wurtzite ZnS, (11-20) surface plane, d_slab = 7.7 Å by HSE06@PBE => ionization energy 7.05 eV; vs experiment: ZnS (phase not stated): ionisation energy 7.6 eV
SnBiSbTe4, Al substitutional on Sn in a sheet, 1 out of 4 by revPBE => work function 4.43 eV